We ran r2SCAN+U and HSE06 on La4Co3FeO12 [#2] and found that its highest LO frequency of the IR-active modes is 701 cm-1.
When CsEuSiS4 [P212121] is calculated with r2SCAN+rVV10 (remark: may be too low, without LO-TO splitting), the highest phonon frequency ω_max is 543 cm-1.
When Ag2MoO4 [Fd-3m] is calculated with DFT-r2SCAN, the Ag-projected ⟨ω_ph⟩ is 75 cm-1, the Mo-projected ⟨ω_ph⟩ is 276 cm-1 and the O-projected ⟨ω_ph⟩ is 388 cm-1.
When hole transport in Ba2Pd(AsO4)2 [#12] is calculated with HSE06 + SOC (remark: The holes are so heavy that they may hop rather than move in bands, which the calculation assumes), the largest ratio of power factor to scattering time at room temperature is 10 ×10¹⁰ W/(m K² s), the largest ratio of power factor to scattering time at 600 K is 12 ×10¹⁰ W/(m K² s) and the largest ratio of power factor to scattering time at 900 K is 11 ×10¹⁰ W/(m K² s).
When electrons in hexagonal InGaO3 [P63/mmc] is calculated with HSE06 + SOC, the Seebeck coefficient at room temperature and a carrier concentration of 1e+18 cm⁻³ is -312 uV/K, the Seebeck coefficient at room temperature and a carrier concentration of 1e+19 cm⁻³ is -134 uV/K and the Seebeck coefficient at room temperature and a carrier concentration of 1e+20 cm⁻³ is -36 uV/K.
We ran HSE06 + SOC on hole transport in MgBeS2 [#8] and found that its Seebeck coefficient at 600 K and a carrier concentration of 1e+18 cm⁻³ is 665 uV/K, its Seebeck coefficient at 600 K and a carrier concentration of 1e+19 cm⁻³ is 467 uV/K, its Seebeck coefficient at 600 K and a carrier concentration of 1e+20 cm⁻³ is 275 uV/K and its Seebeck coefficient at 600 K and a carrier concentration of 1e+21 cm⁻³ is 121 uV/K.
When Ba2ScAlTe5 [#36] is calculated with r2SCAN+rVV10, the rms atomic displacement of barium per Cartesian direction at 298 K is 0.122 Å, the rms atomic displacement of scandium per Cartesian direction at 298 K is 0.114 Å, the rms atomic displacement of aluminum per Cartesian direction at 298 K is 0.119 Å and the rms atomic displacement of tellurium per Cartesian direction at 298 K is 0.115 Å.
When the 3d core orbital of cadmium in CdZn2S3 [#9] (reference: cadmium, in space group 194) is calculated with DFT-r2SCAN, the E_B measured from E_VBM is 404.13 eV, the chemical shift of the core level is -1.07 eV, the initial-state component of the XPS chemical shift is -2.21 eV and the final-state contribution to the CLS is 1.14 eV.